wurtzite zinc monoxide [P6_3mc, No. 186], Pt on the Zn site, charge -1, spin 1/2, about Cs symmetry, nucleus: Zn with 4 O at 1.98 to 1.99 Å, 2.85 Å from the atom with the most spin, mean of 2 alike by PBEsol on HSE06 geometries (remark: the sign means little, as η is near 1) → ⁶⁷Zn quadrupolar coupling constant C_Q 6.04 MHz
alpha-Al2O3 [R-3c], Si on Al's site next to Zn on Al's site, charge -1, spin 1/2, about C1 symmetry, nucleus: Zn with 6 O at 1.92 to 2.20 Å, part of the defect, 3.48 Å from the atom with the most spin by DD-PBE0 on HSE06 geometries (remark: this charge is never the stable one) → ⁶⁷Zn quadrupolar coupling constant C_Q 17.6 MHz, local spin population from Voronoi analysis 0.003 electrons
monoclinic indium gallium zinc oxide [P2/m, No. 10], complex formed by a Zn-on-Ga antisite and Sn on the Ga site, Ga and Zn ordered in rows, charge +1, spin 1/2, about C1 symmetry, nucleus: Zn with 4 O at 1.95 to 2.11 Å, part of the defect, 2.11 Å from the atom with the most spin by DFT-HSE06 → ⁶⁷Zn quadrupolar coupling constant C_Q 21.4 MHz, electric field gradient asymmetry parameter 0.28, local spin population from Voronoi analysis -0.003 electrons, s contribution to the site's PAW-sphere spin magnetisation -0.003 electrons, integrated p spin density inside the atomic PAW sphere -0.004 electrons, N_d↑ − N_d↓ in the atom's PAW sphere 0.005 electrons